Relaxed structures from a DFT study of Pd at the Σ5 (210)[001] symmetric tilt grain boundary in fcc Rh

They can include metastable forms and reference structures, such as a clean host or a free molecule. Learned potentials proposed many of the starting structures, and made any amorphous part.

A periodic cell (PdRh149), relaxed in r2SCAN with the first 25 atoms held:
150
Lattice="9.5015 -4.2492 0 0 8.4984 0 0 0 26.248" pbc="T T T"
Rh 6.651 -1.635 1.146
Rh 0.95 2.614 1.146
Rh 4.751 2.614 1.146
Rh 8.551 2.614 1.146
Rh 2.85 6.863 1.146
Rh 8.551 -3.368 1.787
Rh 2.85 0.881 1.787
Rh 6.651 0.881 1.787
Rh 0.95 5.13 1.787
Rh 4.751 5.13 1.787
Rh 8.551 -3.421 24.378
Rh 2.85 0.828 24.378
Rh 6.651 0.828 24.378
Rh 0.95 5.077 24.378
Rh 4.751 5.077 24.378
Rh 6.651 -1.704 25.025
Rh 0.95 2.545 25.025
Rh 4.751 2.545 25.025
Rh 8.551 2.545 25.025
Rh 2.85 6.794 25.025
Rh 0.95 0.021 26.214
Rh 4.751 0.021 26.214
Rh 8.551 0.021 26.214
Rh 2.85 4.27 26.214
Rh 6.651 4.27 26.214
Rh 4.751 -0.816 2.692
Rh 8.551 -0.816 2.692
Rh 2.851 3.432 2.696
Rh 6.652 3.433 2.693
Rh 0.95 7.682 2.692
Rh 6.651 -2.536 3.577
Rh 0.95 1.712 3.576
Rh 4.75 1.712 3.576
Rh 8.551 1.713 3.577
Rh 2.85 5.962 3.577
Rh 2.85 0.029 4.378
Rh 6.65 0.031 4.377
Rh 0.948 4.28 4.376
Rh 4.751 4.28 4.376
Rh 8.551 4.28 4.377
Rh 4.749 -1.674 5.247
Rh 8.548 -1.672 5.248
Rh 2.85 2.577 5.244
Rh 6.653 2.577 5.248
Rh 0.951 6.825 5.247
Rh 0.949 0.884 6.124
Rh 4.752 0.883 6.124
Rh 8.551 0.882 6.124
Rh 2.85 5.133 6.126
Rh 6.651 5.131 6.124
Rh 2.85 -0.803 6.917
Rh 6.647 -0.805 6.915
Rh 0.949 3.444 6.909
Rh 4.751 3.444 6.909
Rh 8.555 3.445 6.915
Rh 8.548 -2.504 7.795
Rh 6.655 1.746 7.795
Rh 2.851 1.758 7.776
Rh 0.95 5.993 7.795
Rh 4.752 5.992 7.795
Rh 0.939 0.037 8.653
Rh 4.762 0.037 8.653
Rh 8.551 0.044 8.663
Rh 2.85 4.287 8.668
Rh 6.651 4.293 8.663
Rh 6.651 -1.641 9.461
Rh 0.939 2.62 9.457
Rh 4.762 2.62 9.457
Rh 8.551 2.609 9.462
Rh 2.85 6.836 9.455
Rh 8.556 -3.364 10.347
Rh 6.645 0.885 10.347
Pd 2.85 0.872 10.356
Rh 0.947 5.135 10.352
Rh 4.753 5.135 10.352
Rh 4.767 -0.823 11.279
Rh 8.546 -0.815 11.257
Rh 2.85 3.447 11.268
Rh 6.656 3.435 11.258
Rh 0.933 7.675 11.279
Rh 6.653 -2.533 11.904
Rh 0.925 1.731 11.912
Rh 4.776 1.732 11.912
Rh 8.549 1.716 11.904
Rh 2.85 5.968 11.902
Rh 2.852 -0.034 13.122
Rh 6.663 -0.013 13.098
Rh 0.949 4.243 13.096
Rh 4.754 4.243 13.097
Rh 8.542 4.236 13.098
Rh 6.652 -2.612 14.275
Rh 0.955 1.63 14.273
Rh 4.744 1.629 14.273
Rh 8.55 1.638 14.275
Rh 2.85 5.884 14.275
Rh 4.756 -0.884 14.916
Rh 8.555 -0.882 14.91
Rh 2.851 3.367 14.906
Rh 6.649 3.368 14.91
Rh 0.947 7.615 14.916
Rh 8.55 -3.432 15.82
Rh 2.85 0.814 15.819
Rh 6.651 0.818 15.82
Rh 0.95 5.066 15.82
Rh 4.751 5.066 15.82
Rh 6.652 -1.71 16.706
Rh 0.951 2.539 16.703
Rh 4.75 2.539 16.703
Rh 8.55 2.539 16.706
Rh 2.85 6.788 16.707
Rh 0.95 -0.026 17.505
Rh 4.752 -0.026 17.505
Rh 8.552 -0.027 17.504
Rh 2.851 4.223 17.502
Rh 6.651 4.222 17.504
Rh 8.552 -2.572 18.373
Rh 2.85 1.678 18.374
Rh 6.65 1.678 18.373
Rh 0.95 5.927 18.373
Rh 4.751 5.927 18.373
Rh 2.85 -0.876 19.253
Rh 6.651 -0.876 19.253
Rh 0.95 3.373 19.251
Rh 4.75 3.373 19.251
Rh 8.551 3.373 19.253
Rh 0.951 0.813 20.038
Rh 4.751 0.812 20.038
Rh 8.552 0.812 20.038
Rh 2.851 5.061 20.038
Rh 6.651 5.062 20.038
Rh 4.751 -1.738 20.922
Rh 8.552 -1.738 20.921
Rh 2.851 2.511 20.922
Rh 6.651 2.511 20.921
Rh 0.95 6.76 20.922
Rh 2.85 -0.035 21.79
Rh 6.651 -0.035 21.79
Rh 0.95 4.214 21.79
Rh 4.751 4.214 21.789
Rh 8.551 4.214 21.79
Rh 6.651 -2.601 22.585
Rh 0.95 1.649 22.586
Rh 4.751 1.649 22.586
Rh 8.552 1.649 22.585
Rh 2.851 5.897 22.585
Rh 4.751 -0.874 23.475
Rh 8.552 -0.874 23.475
Rh 2.851 3.376 23.475
Rh 6.651 3.376 23.475
Rh 0.951 7.625 23.475

A periodic cell (PdRh149), relaxed in r2SCAN with the first 25 atoms held:
150
Lattice="9.5015 -4.2492 0 0 8.4984 0 0 0 26.248" pbc="T T T"
Rh 6.651 -1.635 1.146
Rh 0.95 2.614 1.146
Rh 4.751 2.614 1.146
Rh 8.551 2.614 1.146
Rh 2.85 6.863 1.146
Rh 8.551 -3.368 1.787
Rh 2.85 0.881 1.787
Rh 6.651 0.881 1.787
Rh 0.95 5.13 1.787
Rh 4.751 5.13 1.787
Rh 8.551 -3.421 24.378
Rh 2.85 0.828 24.378
Rh 6.651 0.828 24.378
Rh 0.95 5.077 24.378
Rh 4.751 5.077 24.378
Rh 6.651 -1.704 25.025
Rh 0.95 2.545 25.025
Rh 4.751 2.545 25.025
Rh 8.551 2.545 25.025
Rh 2.85 6.794 25.025
Rh 0.95 0.021 26.214
Rh 4.751 0.021 26.214
Rh 8.551 0.021 26.214
Rh 2.85 4.27 26.214
Rh 6.651 4.27 26.214
Rh 4.751 -0.819 2.692
Rh 8.552 -0.819 2.693
Rh 2.851 3.43 2.693
Rh 6.651 3.43 2.693
Rh 0.95 7.679 2.693
Rh 6.651 -2.542 3.577
Rh 0.95 1.708 3.577
Rh 4.751 1.707 3.577
Rh 8.551 1.708 3.577
Rh 2.85 5.957 3.577
Rh 2.85 0.023 4.377
Rh 6.651 0.023 4.377
Rh 0.95 4.272 4.378
Rh 4.751 4.272 4.378
Rh 8.551 4.272 4.377
Rh 4.75 -1.682 5.246
Rh 8.551 -1.682 5.246
Rh 2.85 2.567 5.245
Rh 6.65 2.567 5.246
Rh 0.949 6.816 5.246
Rh 0.951 0.871 6.125
Rh 4.751 0.871 6.125
Rh 8.552 0.871 6.125
Rh 2.851 5.12 6.125
Rh 6.651 5.12 6.125
Rh 2.85 -0.819 6.912
Rh 6.651 -0.819 6.911
Rh 0.95 3.43 6.913
Rh 4.75 3.43 6.913
Rh 8.551 3.43 6.911
Rh 8.552 -2.517 7.793
Rh 2.851 1.732 7.793
Rh 6.651 1.732 7.793
Rh 0.951 5.982 7.793
Rh 4.751 5.982 7.793
Rh 0.949 0.028 8.661
Rh 4.751 0.028 8.661
Rh 8.552 0.027 8.662
Rh 2.85 4.277 8.663
Rh 6.651 4.277 8.662
Rh 6.652 -1.657 9.458
Rh 0.951 2.593 9.46
Rh 4.75 2.593 9.46
Rh 8.55 2.592 9.458
Rh 2.85 6.842 9.457
Rh 8.55 -3.382 10.346
Rh 2.85 0.864 10.347
Rh 6.651 0.868 10.346
Rh 0.949 5.116 10.346
Rh 4.751 5.116 10.346
Rh 4.754 -0.836 11.249
Rh 0.946 7.662 11.25
Rh 8.554 -0.835 11.254
Rh 2.85 3.414 11.257
Rh 6.648 3.415 11.254
Rh 6.652 -2.554 11.896
Rh 0.956 1.689 11.897
Rh 4.745 1.689 11.897
Rh 8.55 1.695 11.896
Rh 2.85 5.941 11.895
Rh 2.852 -0.028 13.056
Rh 6.662 -0.012 13.08
Rh 0.949 4.241 13.08
Rh 4.754 4.241 13.08
Rh 8.542 4.237 13.08
Rh 6.651 -2.592 14.267
Rh 0.928 1.671 14.26
Rh 4.771 1.671 14.26
Rh 8.55 1.658 14.267
Rh 2.849 5.91 14.268
Rh 4.767 -0.871 14.886
Rh 8.547 -0.863 14.906
Rh 2.851 3.399 14.898
Rh 6.656 3.386 14.906
Rh 0.934 7.628 14.887
Rh 8.556 -3.415 15.818
Pd 2.85 0.822 15.816
Rh 6.645 0.834 15.818
Rh 0.947 5.084 15.814
Rh 4.752 5.085 15.814
Rh 6.651 -1.695 16.702
Rh 0.937 2.566 16.707
Rh 4.763 2.566 16.707
Rh 8.55 2.554 16.702
Rh 2.85 6.783 16.71
Rh 0.938 -0.018 17.513
Rh 4.763 -0.018 17.513
Rh 8.551 -0.01 17.502
Rh 2.85 4.232 17.497
Rh 6.651 4.239 17.502
Rh 8.547 -2.558 18.372
Rh 2.85 1.704 18.391
Rh 6.654 1.691 18.372
Rh 0.949 5.938 18.372
Rh 4.751 5.938 18.372
Rh 2.85 -0.861 19.248
Rh 8.555 3.387 19.25
Rh 6.647 -0.862 19.25
Rh 0.949 3.387 19.256
Rh 4.751 3.386 19.256
Rh 0.949 0.825 20.039
Rh 4.752 0.825 20.039
Rh 8.551 0.823 20.039
Rh 2.851 5.074 20.038
Rh 6.651 5.073 20.039
Rh 4.75 -1.73 20.921
Rh 8.549 -1.728 20.92
Rh 2.851 2.521 20.923
Rh 6.654 2.521 20.92
Rh 0.951 6.768 20.921
Rh 2.85 -0.029 21.789
Rh 6.651 -0.028 21.79
Rh 0.949 4.221 21.791
Rh 4.752 4.221 21.791
Rh 8.551 4.221 21.79
Rh 6.651 -2.595 22.585
Rh 0.951 1.653 22.587
Rh 4.751 1.653 22.587
Rh 8.552 1.654 22.585
Rh 2.851 5.904 22.585
Rh 4.751 -0.871 23.475
Rh 8.551 -0.871 23.475
Rh 2.851 3.377 23.471
Rh 6.652 3.378 23.475
Rh 0.95 7.628 23.475

A slab (PdRh149, net moment 7.1 μB), relaxed in r2SCAN with the first 25 atoms held:
150
Lattice="9.5015 -4.2492 0 0 8.4984 0 0 0 37.74" pbc="T T F"
Rh 8.548 -3.457 17.471
Rh 2.847 0.792 17.471
Rh 6.647 0.792 17.471
Rh 0.946 5.041 17.471
Rh 4.747 5.041 17.471
Rh 6.647 -1.758 18.122
Rh 0.947 2.491 18.122
Rh 4.747 2.491 18.122
Rh 8.548 2.491 18.122
Rh 2.847 6.74 18.122
Rh 0.947 0.028 19.313
Rh 4.747 0.028 19.313
Rh 8.548 0.028 19.313
Rh 2.847 4.278 19.313
Rh 6.647 4.278 19.313
Rh 6.647 -1.56 20.485
Rh 0.947 2.688 20.485
Rh 4.747 2.688 20.485
Rh 8.548 2.688 20.485
Rh 2.847 6.938 20.485
Rh 8.548 -3.306 21.118
Rh 2.847 0.943 21.118
Rh 6.647 0.943 21.118
Rh 0.946 5.192 21.118
Rh 4.747 5.192 21.118
Pd 0.945 4.189 6.383
Rh 2.855 -0.076 6.496
Rh 6.652 -0.079 6.501
Rh 4.74 4.171 6.501
Rh 8.537 4.174 6.497
Rh 6.646 -2.636 7.256
Rh 0.945 1.582 7.277
Rh 4.745 1.614 7.255
Rh 8.517 1.629 7.267
Rh 2.875 5.878 7.267
Rh 4.75 -0.953 8.017
Rh 8.546 -0.953 8.022
Rh 2.844 3.296 8.022
Rh 6.64 3.296 8.018
Rh 0.944 7.538 8.01
Rh 8.546 -3.465 8.927
Rh 2.845 0.784 8.927
Rh 6.639 0.783 8.925
Rh 0.945 5.042 8.92
Rh 4.752 5.032 8.926
Rh 6.651 -1.752 9.777
Rh 0.945 2.501 9.771
Rh 4.74 2.497 9.777
Rh 8.546 2.495 9.777
Rh 2.845 6.744 9.777
Rh 0.945 -0.07 10.598
Rh 4.747 -0.069 10.6
Rh 8.549 -0.069 10.592
Rh 2.844 4.18 10.591
Rh 6.646 4.181 10.599
Rh 8.548 -2.623 11.46
Rh 2.845 1.626 11.461
Rh 6.643 1.629 11.456
Rh 0.945 5.874 11.454
Rh 4.75 5.878 11.456
Rh 2.848 -0.932 12.316
Rh 6.648 -0.93 12.319
Rh 0.946 3.318 12.317
Rh 4.745 3.32 12.319
Rh 8.546 3.318 12.317
Rh 0.946 0.761 13.128
Rh 4.746 0.761 13.129
Rh 8.546 0.76 13.126
Rh 2.847 5.009 13.126
Rh 6.647 5.01 13.129
Rh 4.747 -1.781 14.018
Rh 8.548 -1.781 14.018
Rh 2.846 2.469 14.018
Rh 6.647 2.468 14.018
Rh 0.946 6.714 14.009
Rh 2.847 -0.083 14.872
Rh 6.648 -0.082 14.872
Rh 0.947 4.166 14.874
Rh 4.747 4.167 14.872
Rh 8.549 4.166 14.872
Rh 6.647 -2.648 15.671
Rh 0.946 1.6 15.671
Rh 4.746 1.601 15.671
Rh 8.548 1.602 15.67
Rh 2.845 5.851 15.67
Rh 4.747 -0.913 16.567
Rh 8.548 -0.912 16.567
Rh 2.847 3.337 16.567
Rh 6.648 3.336 16.567
Rh 0.947 7.585 16.566
Rh 4.747 -0.757 22.038
Rh 8.548 -0.757 22.038
Rh 2.847 3.492 22.038
Rh 6.648 3.492 22.038
Rh 0.947 7.742 22.038
Rh 6.648 -2.474 22.91
Rh 0.947 1.776 22.91
Rh 4.747 1.775 22.91
Rh 8.548 1.775 22.91
Rh 2.847 6.025 22.91
Rh 2.847 0.09 23.712
Rh 6.648 0.09 23.712
Rh 0.947 4.339 23.712
Rh 4.747 4.339 23.712
Rh 8.548 4.339 23.712
Rh 4.747 -1.618 24.595
Rh 8.547 -1.618 24.595
Rh 2.846 2.631 24.595
Rh 6.647 2.631 24.595
Rh 0.946 6.881 24.595
Rh 0.947 0.937 25.454
Rh 4.747 0.937 25.454
Rh 8.548 0.937 25.454
Rh 2.847 5.186 25.454
Rh 6.648 5.186 25.454
Rh 2.846 -0.752 26.27
Rh 6.647 -0.752 26.27
Rh 0.946 3.497 26.27
Rh 4.746 3.497 26.27
Rh 8.547 3.497 26.27
Rh 8.547 -2.447 27.141
Rh 2.846 1.802 27.141
Rh 6.647 1.802 27.141
Rh 0.946 6.051 27.141
Rh 4.747 6.051 27.141
Rh 0.946 0.113 27.977
Rh 4.746 0.113 27.977
Rh 8.547 0.113 27.977
Rh 2.846 4.362 27.977
Rh 6.646 4.362 27.977
Rh 6.646 -1.593 28.813
Rh 0.946 2.657 28.813
Rh 4.746 2.657 28.814
Rh 8.547 2.657 28.813
Rh 2.846 6.906 28.814
Rh 8.546 -3.331 29.726
Rh 2.845 0.918 29.726
Rh 6.646 0.918 29.726
Rh 0.945 5.167 29.726
Rh 4.745 5.168 29.726
Rh 4.746 -0.763 30.488
Rh 8.547 -0.764 30.488
Rh 2.846 3.486 30.488
Rh 6.646 3.486 30.488
Rh 0.946 7.735 30.488
Rh 6.647 -2.457 31.246
Rh 0.946 1.792 31.246
Rh 4.747 1.792 31.246
Rh 8.547 1.792 31.246
Rh 2.846 6.041 31.246

A slab (PdRh150, net moment 5.4 μB), relaxed in r2SCAN with the first 25 atoms held:
151
Lattice="9.5015 -4.2492 0 0 8.4984 0 0 0 37.74" pbc="T T F"
Rh 8.548 -3.457 17.471
Rh 2.847 0.792 17.471
Rh 6.647 0.792 17.471
Rh 0.946 5.041 17.471
Rh 4.747 5.041 17.471
Rh 6.647 -1.758 18.122
Rh 0.947 2.491 18.122
Rh 4.747 2.491 18.122
Rh 8.548 2.491 18.122
Rh 2.847 6.74 18.122
Rh 0.947 0.028 19.313
Rh 4.747 0.028 19.313
Rh 8.548 0.028 19.313
Rh 2.847 4.278 19.313
Rh 6.647 4.278 19.313
Rh 6.647 -1.56 20.485
Rh 0.947 2.688 20.485
Rh 4.747 2.688 20.485
Rh 8.548 2.688 20.485
Rh 2.847 6.938 20.485
Rh 8.548 -3.306 21.118
Rh 2.847 0.943 21.118
Rh 6.647 0.943 21.118
Rh 0.946 5.192 21.118
Rh 4.747 5.192 21.118
Rh 2.845 -0.076 6.494
Rh 6.646 -0.076 6.494
Rh 0.945 4.174 6.494
Rh 4.746 4.174 6.494
Rh 8.546 4.174 6.494
Rh 6.646 -2.635 7.256
Rh 0.945 1.614 7.256
Rh 4.745 1.614 7.256
Rh 8.546 1.614 7.256
Rh 2.845 5.863 7.256
Rh 4.745 -0.954 8.012
Rh 8.545 -0.954 8.012
Rh 2.844 3.295 8.012
Rh 6.645 3.295 8.012
Rh 0.944 7.544 8.012
Rh 8.546 -3.464 8.923
Rh 2.845 0.785 8.923
Rh 6.646 0.785 8.923
Rh 0.945 5.034 8.923
Rh 4.745 5.035 8.923
Rh 6.646 -1.754 9.776
Rh 0.945 2.495 9.776
Rh 4.745 2.495 9.776
Rh 8.546 2.495 9.776
Rh 2.845 6.744 9.776
Rh 0.945 -0.071 10.595
Rh 4.746 -0.071 10.595
Rh 8.547 -0.071 10.595
Rh 2.846 4.179 10.595
Rh 6.646 4.179 10.595
Rh 8.546 -2.624 11.459
Rh 2.846 1.626 11.459
Rh 6.646 1.626 11.459
Rh 0.945 5.875 11.459
Rh 4.746 5.875 11.459
Rh 2.846 -0.931 12.316
Rh 6.647 -0.931 12.316
Rh 0.946 3.318 12.316
Rh 4.747 3.318 12.316
Rh 8.547 3.318 12.316
Rh 0.946 0.76 13.127
Rh 4.746 0.76 13.127
Rh 8.547 0.76 13.127
Rh 2.846 5.01 13.127
Rh 6.646 5.01 13.127
Rh 4.746 -1.781 14.018
Rh 8.547 -1.781 14.018
Rh 2.846 2.468 14.017
Rh 6.647 2.468 14.018
Rh 0.946 6.717 14.018
Rh 2.847 -0.082 14.872
Rh 6.648 -0.082 14.872
Rh 0.947 4.167 14.872
Rh 4.748 4.167 14.872
Rh 8.548 4.167 14.872
Rh 6.647 -2.648 15.67
Rh 0.946 1.601 15.671
Rh 4.747 1.601 15.671
Rh 8.547 1.601 15.67
Rh 2.846 5.85 15.671
Rh 4.747 -0.912 16.567
Rh 8.548 -0.912 16.567
Rh 2.847 3.336 16.567
Rh 6.648 3.337 16.567
Rh 0.947 7.586 16.567
Rh 4.747 -0.758 22.039
Rh 8.548 -0.757 22.037
Rh 2.847 3.496 22.029
Rh 6.647 3.493 22.038
Rh 0.947 7.741 22.039
Rh 6.647 -2.474 22.911
Rh 0.947 1.774 22.911
Rh 4.747 1.773 22.91
Rh 8.548 1.775 22.911
Rh 2.847 6.025 22.91
Rh 2.847 0.09 23.716
Rh 6.648 0.089 23.712
Rh 0.947 4.338 23.713
Rh 4.747 4.338 23.713
Rh 8.547 4.338 23.712
Rh 4.746 -1.619 24.597
Rh 8.547 -1.618 24.594
Rh 2.846 2.635 24.583
Rh 6.647 2.631 24.594
Rh 0.946 6.879 24.597
Rh 0.951 0.936 25.45
Rh 4.743 0.936 25.45
Rh 8.549 0.936 25.457
Rh 2.847 5.184 25.454
Rh 6.647 5.185 25.458
Rh 2.846 -0.759 26.275
Rh 6.648 -0.754 26.273
Rh 0.951 3.498 26.266
Rh 4.742 3.498 26.266
Rh 8.546 3.495 26.272
Rh 8.549 -2.448 27.133
Rh 2.846 1.802 27.148
Rh 6.645 1.801 27.133
Rh 0.946 6.051 27.146
Rh 4.747 6.051 27.145
Rh 0.941 0.111 27.975
Rh 4.75 0.112 27.975
Rh 8.546 0.11 27.981
Rh 2.846 4.366 27.989
Rh 6.647 4.359 27.981
Rh 6.644 -1.594 28.822
Rh 0.941 2.667 28.804
Rh 4.751 2.666 28.804
Rh 8.549 2.655 28.822
Rh 2.846 6.9 28.818
Rh 8.548 -3.318 29.716
Rh 2.845 0.935 29.652
Rh 6.644 0.932 29.717
Rh 0.941 5.17 29.732
Rh 4.749 5.17 29.733
Rh 4.788 -0.766 30.51
Rh 8.556 -0.77 30.493
Rh 2.846 3.497 30.504
Rh 6.637 3.48 30.493
Rh 0.903 7.733 30.51
Rh 6.66 -2.469 31.25
Rh 0.957 1.796 31.256
Rh 4.736 1.796 31.255
Rh 8.534 1.78 31.25
Rh 2.846 6.022 31.256
Pd 2.846 0.09 32.142

A slab (PdRh149, net moment 5.2 μB), relaxed in r2SCAN with the first 25 atoms held:
150
Lattice="9.5015 -4.2492 0 0 8.4984 0 0 0 37.74" pbc="T T F"
Rh 8.548 -3.457 17.471
Rh 2.847 0.792 17.471
Rh 6.647 0.792 17.471
Rh 0.946 5.041 17.471
Rh 4.747 5.041 17.471
Rh 6.647 -1.758 18.122
Rh 0.947 2.491 18.122
Rh 4.747 2.491 18.122
Rh 8.548 2.491 18.122
Rh 2.847 6.74 18.122
Rh 0.947 0.028 19.313
Rh 4.747 0.028 19.313
Rh 8.548 0.028 19.313
Rh 2.847 4.278 19.313
Rh 6.647 4.278 19.313
Rh 6.647 -1.56 20.485
Rh 0.947 2.688 20.485
Rh 4.747 2.688 20.485
Rh 8.548 2.688 20.485
Rh 2.847 6.938 20.485
Rh 8.548 -3.306 21.118
Rh 2.847 0.943 21.118
Rh 6.647 0.943 21.118
Rh 0.946 5.192 21.118
Rh 4.747 5.192 21.118
Rh 2.856 -0.075 6.507
Rh 6.65 -0.089 6.519
Rh 4.742 4.16 6.519
Rh 8.537 4.175 6.506
Rh 6.656 -2.631 7.259
Rh 0.946 1.578 7.303
Rh 4.735 1.619 7.258
Rh 8.513 1.619 7.286
Rh 2.88 5.869 7.285
Rh 4.748 -0.955 8.027
Rh 8.584 -0.935 8.012
Rh 2.807 3.314 8.013
Rh 6.642 3.294 8.027
Rh 0.944 7.522 8.015
Rh 8.548 -3.461 8.93
Rh 2.844 0.787 8.931
Rh 6.633 0.773 8.929
Rh 0.945 5.027 8.873
Rh 4.757 5.022 8.93
Rh 6.649 -1.754 9.783
Rh 0.945 2.506 9.769
Rh 4.742 2.495 9.783
Rh 8.552 2.486 9.776
Rh 2.839 6.736 9.776
Rh 0.945 -0.071 10.603
Rh 4.744 -0.068 10.605
Rh 8.553 -0.069 10.585
Rh 2.839 4.18 10.585
Rh 6.648 4.182 10.604
Rh 8.549 -2.622 11.462
Rh 2.843 1.628 11.462
Rh 6.639 1.629 11.451
Rh 0.945 5.875 11.464
Rh 4.753 5.878 11.451
Rh 2.85 -0.934 12.313
Rh 6.649 -0.929 12.322
Rh 0.946 3.322 12.318
Rh 4.745 3.321 12.322
Rh 8.543 3.316 12.313
Rh 0.946 0.763 13.129
Rh 4.745 0.761 13.132
Rh 8.542 0.759 13.122
Rh 2.851 5.009 13.123
Rh 6.648 5.01 13.132
Rh 4.747 -1.782 14.018
Rh 8.547 -1.779 14.019
Rh 2.846 2.47 14.019
Rh 6.647 2.467 14.018
Rh 0.946 6.711 14
Rh 2.847 -0.082 14.873
Rh 6.648 -0.082 14.873
Rh 0.947 4.166 14.877
Rh 4.747 4.168 14.873
Rh 8.548 4.167 14.874
Rh 6.647 -2.648 15.672
Rh 0.946 1.599 15.671
Rh 4.746 1.601 15.672
Rh 8.547 1.603 15.67
Rh 2.846 5.852 15.67
Rh 4.747 -0.913 16.567
Rh 8.548 -0.911 16.568
Rh 2.847 3.338 16.568
Rh 6.648 3.336 16.567
Rh 0.947 7.581 16.558
Rh 4.747 -0.756 22.038
Rh 8.548 -0.758 22.038
Rh 2.847 3.491 22.039
Rh 6.648 3.493 22.037
Rh 0.947 7.745 22.028
Rh 6.648 -2.474 22.911
Rh 0.947 1.776 22.91
Rh 4.747 1.775 22.911
Rh 8.548 1.774 22.911
Rh 2.847 6.023 22.91
Rh 2.846 0.089 23.714
Rh 6.647 0.089 23.712
Rh 0.947 4.339 23.716
Rh 4.748 4.338 23.712
Rh 8.549 4.338 23.713
Rh 4.747 -1.618 24.594
Rh 8.548 -1.619 24.597
Rh 2.846 2.63 24.597
Rh 6.647 2.632 24.594
Rh 0.946 6.884 24.583
Rh 0.947 0.935 25.454
Rh 4.747 0.936 25.458
Rh 8.552 0.936 25.45
Rh 2.843 5.185 25.451
Rh 6.648 5.185 25.458
Rh 2.841 -0.751 26.267
Rh 6.645 -0.754 26.272
Rh 0.946 3.491 26.276
Rh 4.748 3.495 26.273
Rh 8.552 3.498 26.266
Rh 8.547 -2.447 27.146
Rh 2.846 1.802 27.146
Rh 6.649 1.802 27.133
Rh 0.946 6.051 27.149
Rh 4.745 6.051 27.133
Rh 0.945 0.117 27.99
Rh 4.747 0.11 27.981
Rh 8.542 0.112 27.975
Rh 2.85 4.361 27.975
Rh 6.645 4.359 27.981
Rh 6.649 -1.594 28.822
Rh 0.945 2.651 28.818
Rh 4.744 2.656 28.823
Rh 8.542 2.667 28.805
Rh 2.85 6.916 28.805
Rh 8.542 -3.328 29.733
Rh 2.849 0.921 29.733
Rh 6.648 0.932 29.716
Rh 0.945 5.185 29.653
Rh 4.744 5.181 29.717
Rh 4.737 -0.769 30.494
Rh 8.504 -0.766 30.51
Rh 2.888 3.483 30.511
Rh 6.656 3.48 30.493
Rh 0.946 7.746 30.504
Rh 4.76 1.78 31.25
Rh 6.633 -2.469 31.25
Rh 0.946 1.773 31.256
Rh 8.558 1.797 31.257
Rh 2.836 6.045 31.256
Pd 0.946 4.34 32.143
